Simulation summary

| Crystal | Functional | Remark | Result |
|---|---|---|---|
| a single Ti adatom on Cu(111) under 3% of biaxial compression | transition-state theory on r²SCAN+rVV10 | not checked against measurements; only a scale, as the barrier is under 3 kT | single-path hopping rate in the most favourable direction at 25 °C 1.4e+12 s⁻¹; single-path hopping rate in the most favourable direction at 100 °C 1.5e+12 s⁻¹; single-path hopping rate in the most favourable direction at 250 °C 1.5e+12 s⁻¹; single-path hopping rate in the most favourable direction at 400 °C 1.6e+12 s⁻¹ |
| a single Pt adatom on Al(111) under 1.5% of biaxial compression | transition-state theory on RPBE with r²SCAN+rVV10's prefactor | not checked against measurements | single-path hopping rate in the most favourable direction at 25 °C 4.5e+10 s⁻¹; single-path hopping rate in the most favourable direction at 100 °C 1e+11 s⁻¹ |
| a single In adatom on Zr(0001) | transition-state theory on PBEsol | the same calculation in r2SCAN+rVV10 missed its lab check on barriers; only a scale, as the barrier is under 3 kT | single-path hopping rate in the most favourable direction at 100 °C 1.3e+11 s⁻¹; single-path hopping rate in the most favourable direction at 250 °C 2.8e+11 s⁻¹; single-path hopping rate in the most favourable direction at 400 °C 4.2e+11 s⁻¹ |
| individual Mg adatom on the TiN(111) slab whose next-layer N sites are saturated with adsorbed NH | transition-state theory on rev-vdW-DF2 with r²SCAN+rVV10's prefactor | the same calculation in r2SCAN+rVV10 missed its lab check on barriers; an idealized termination | single-path hopping rate in the most favourable direction at 25 °C 890 s⁻¹; single-path hopping rate in the most favourable direction at 100 °C 88000 s⁻¹; single-path hopping rate in the most favourable direction at 250 °C 1.6e+07 s⁻¹; single-path hopping rate in the most favourable direction at 400 °C 3e+08 s⁻¹ |